| Crystal | Symmetry | Case | Functional | Result |
|---|---|---|---|---|
| WCrO6 | P4/nmm | in the WMoO6 lattice | DFT-r2SCAN | nearest-neighbor distance averaged over all atoms 1.779 Å; average nearest-neighbor distance at the 5-coordinate Cr site 1.833 Å |
| BaMgF4 | Cmcm | uniaxial ε_[010] = +3%, ε⊥ = 0 | DFT-HSE06 | nearest-neighbor distance averaged over all atoms 2.090 Å; smallest first-neighbour distance of barium 2.617 Å; d_max from Ba to its first coordination shell 3.030 Å |
| Mo3RuCN | Imm2 | uniaxial ε_[100] = +1%, ε⊥ = 0 | DFT-r2SCAN | nearest-neighbor distance averaged over all atoms 2.100 Å; smallest first-neighbour distance of ruthenium 2.118 Å; d_max from Ru to its first coordination shell 2.154 Å |
| Ca2MoO4 | I4/mmm | in the Sr2MoO4 lattice | DFT-r2SCAN | nearest-neighbor distance averaged over all atoms 2.117 Å; average nearest-neighbor distance at the 9-coordinate Ca site 2.725 Å |
| Nb2Re2S5Te3 | P3m1 | +2% biaxial strain in the (0001) plane, other dimensions held | r²SCAN+D3(BJ) | nearest-neighbor distance averaged over all atoms 2.542 Å; smallest first-neighbour distance of rhenium 2.395 Å; d_max from Re to its first coordination shell 2.686 Å |
| La4PSe3 | I4/mmm | (001) biaxial strain, ε∥ = +2.25%, ε⊥ = 0 | DFT-r2SCAN | nearest-neighbor distance averaged over all atoms 3.014 Å; smallest first-neighbour distance of selenium 3.049 Å; d_max from Se to its first coordination shell 3.166 Å |
| Ag2PbTe3 | Cmc21 | in the Ag2GeTe3 lattice | DFT-PBEsol | nearest-neighbor distance averaged over all atoms 2.728 Å; average nearest-neighbor distance at the 4-coordinate Pb site 3.043 Å |
| Zr2FeIr2CoAl2 | P-4m2 | in the Ti2FeIr2CoAl2 lattice | DFT-PBEsol | nearest-neighbor distance averaged over all atoms 2.570 Å; average nearest-neighbor distance at the 8-coordinate Zr site 2.570 Å |